Computed values

crystal & symmetry & theory & result \\
\hline
SnCuPdNi & I-4m2 & r2SCAN & unscreened plasma energy of free electrons 6.65 eV; least unscreened plasma energy over polarisations 5.80 eV; lowest plasmon 15.50 eV; plasmonic quality −ε1/ε2 at 633 nm 0.26; sunlight absorbed by an opaque piece 37 %; daylight through a 10 nm film 31 % \\
low-temperature orthorhombic ammonia borane (NH3BH3) & - & r²SCAN+rVV10 & electron mass (along a) 0.58 m_e; electron mass (along b) 1.1 m_e; electron mass (along c) 1.3 m_e \\